- (101) intermetallic AgCuGa<sub>4</sub> surface (P4/mmm, tetragonal), 6.8 Å thick film: r2SCAN+rVV10 (remark: doubtful: the cells may differ in a second way, such as a distortion that only some of them made, so their differences needn't come from the stated change) work function φ 4.38 eV
- intermetallic Zr<sub>6</sub>NbAu (C2/m, monoclinic), Ga<sub>Au</sub> center, sublattice concentration 1/4: PET-MAD-S 1.6 (machine-learned potential) substitution energy E<sub>sub</sub> -0.17 eV
- intermetallic W<sub>6</sub>PtNi (P4/mmm, tetragonal), Li<sub>Ni</sub> center, sublattice concentration 1/4: PBEsol+DMFT largest screened d-shell local moment in the paramagnetic phase 0.083 Bohr magnetons, largest equal-time local magnetic moment of any d shell 1.072 Bohr magnetons
- (100) B19 PdTi surface, 11.3 Å thick film: DFT-HSE06 calculated VBM–CBM gap 0.00 eV
- Fe7Si (I4/mmm), (100) surface, 9.8 Å film: DFT-HSE06 N(E) within ~0.2 eV of E<sub>F</sub> 0.360 states/eV per atom, spin polarization P close to the Fermi level -28.31 %, highest spin moment of any atom 3.060 Bohr magnetons
- Hf<sub>2</sub>SSe<sub>5</sub>Ti (P3m1, trigonal), As<sub>S</sub> center, sublattice concentration 1/4: PET-OMat-S+D3(BJ) (machine-learned potential) substitution energy E<sub>sub</sub> 2.58 eV
- HfZr2S6 (P-3m1), (11-20) surface, 7.0 Å film: DFT-HSE06 ionization potential (IP) 6.34 eV
- manganese nickel gold nitride Mn<sub>2</sub>Ni<sub>4</sub>Au<sub>2</sub>N (I4/mmm, tetragonal): OFR2 (remark: not the ground state) N(E) within ~0.4 eV of E<sub>F</sub> 0.605 states/eV per atom, spin polarization P close to the Fermi level -13.43 %, highest spin moment of any atom 3.504 Bohr magnetons
- intermetallic Cu<sub>5</sub>Pt<sub>3</sub>Ni<sub>6</sub> (Cm, monoclinic): DFT-PBEsol atomic volume 11.8 A^3/atom
- AsB<sub>4</sub>PSb<sub>2</sub> (I-42m, tetragonal), As<sub>P</sub><sup>0</sup> center, 40-site supercell, all Δμ = 0 relative to the elemental phases: DFT-PBEsol E<sub>f</sub> 0.64 eV
- intermetallic MgPd<sub>3</sub>In<sub>3</sub> (R-3m, rhombohedral), Ga<sub>In</sub> center, sublattice concentration 1/12: PET-OMat-S (machine-learned potential) substitution energy E<sub>sub</sub> -0.02 eV
- intermetallic Ti<sub>2</sub>CoPd (P4/mmm, tetragonal): DFT-PBEsol aggregate compressional wave velocity V<sub>P</sub> 5.541 km s⁻¹, polycrystalline shear wave velocity 2.448 km s⁻¹, Debye temperature Θ<sub>D</sub> from the average sound velocity 343.0 K
- HfZrCN (P4mm), neutral N-on-C antisite (next to 4 Hf and 2 Zr), 48-atom cell: r2SCAN+rVV10 N(E) within ~0.4 eV of E<sub>F</sub> 0.227 states/eV per atom
- B1 InAs, Br substituting for As, 1 in 16: r2SCAN+SOC (remark: doubtful: it includes the strain energy of another functional's geometry) substitution energy E<sub>sub</sub> -1.74 eV
- ordered ZnS<sub>0.2</sub>Se<sub>0.6</sub>Te<sub>0.2</sub> (R3m, rhombohedral), Br<sub>S</sub> center, sublattice concentration 1/4: DFT-HSE06 calculated widest band gap in the vicinity of the Fermi level 1.262 eV, calculated E<sub>gap</sub> (HOMO-LUMO) 0.000 eV
- tungsten boride W<sub>2</sub>B (I4/mcm, tetragonal), Se<sub>B</sub> center, sublattice concentration 1/8: r2SCAN+SOC N(E) within ~0.4 eV of E<sub>F</sub> 0.510 states/eV per atom
- ordered Mg<sub>0.2</sub>Cd<sub>0.4</sub>Hg<sub>0.4</sub>S (I-4m2, tetragonal): DFT-PBEsol bulk modulus B 60 GPa
- ordered ZrTa<sub>0.25</sub>Nb<sub>0.75</sub>N<sub>2</sub> (Amm2, orthorhombic), V<sub>Nb</sub><sup>0</sup> center (site 1 of 3), 32-site supercell, all Δμ = 0 relative to the elemental phases: MACE-MPA-0 (machine-learned potential) E<sub>f</sub> 1.85 eV
- (010) intermetallic La<sub>3</sub>RuSn surface (P2<sub>1</sub>/m, monoclinic), 10.9 Å thick film: vdW-DF-C09 (remark: doubtful: it includes the strain energy of another functional's geometry) surface energy per unit area 1.37 J m⁻²
- NiAg2CuIr3 (Cm): BLYP (remark: doubtful: it includes the strain energy of another functional's geometry) heat of formation 0.38 eV atom⁻¹
- (110) intermetallic MgYPd<sub>2</sub> surface (P4/mmm, tetragonal), 4.8 Å thick film: r2SCAN+D3(BJ) work function φ 3.39 eV
- tungsten titanium oxide WTiO<sub>4</sub> (P2<sub>1</sub>, monoclinic), (001) surface plane, 15.2 Å thick film: r2SCAN+rVV10 surface energy per unit area 1.95 J m⁻²
- ordered ZnTe<sub>0.5</sub>S<sub>0.5</sub> (P-4m2, tetragonal): DFT-HSE06 (remark: doubtful: it includes the strain energy of another functional's geometry) mixing enthalpy with respect to F-43m ZnS and F-43m ZnTe 64.47 meV/atom
- (110) intermetallic RuCuAl<sub>2</sub> surface (Fm-3m, cubic), 10.5 Å thick film: DFT-HSE06 calculated VBM–CBM gap 0.00 eV
- TaMo2Se6 (Cm): r2SCAN+rVV10 N(E) within ~0.2 eV of E<sub>F</sub> 0.362 states/eV per atom
- nickel indium selenide Ni<sub>5</sub>InSe (P4/mmm, tetragonal): PBEsol+DMFT largest screened d-shell local moment in the paramagnetic phase 0.085 Bohr magnetons, largest equal-time local magnetic moment of any d shell 0.987 Bohr magnetons
- magnesium silver aluminum selenide Mg<sub>2</sub>AgAlSe<sub>4</sub> (I-42m, tetragonal): DFT-PBEsol calculated minimum vertical band gap 1.738 eV
- (100) intermetallic TaNbSn surface (I4mm, tetragonal), 3.5 Å thick film: DFT (LDA) (remark: doubtful) work function φ 4.18 eV
- HfZr2TiN2 (Amm2), C substituting for N (next to 2 Hf, 2 Ti and 2 Zr), 1 in 8: MACE-MPA-0 (machine-learned potential) substitution energy E<sub>sub</sub> 1.77 eV
- LaCu2, (110) film, about 13 Å thick, with Ag for the outermost Cu: DFT-HSE06 calculated VBM–CBM gap 0.00 eV
- (110) intermetallic La<sub>3</sub>Cu<sub>2</sub>Zn surface (P4/mmm, tetragonal), 5.1 Å thick film: PET-OMAD-S (machine-learned potential) surface energy per unit area 0.74 J m⁻²
- Ga4AlP2Sb3 (Cm), N substituting for P (next to 1 Al and 3 Ga), 1 in 6: MACE-MPA-0 (machine-learned potential) substitution energy E<sub>sub</sub> 1.35 eV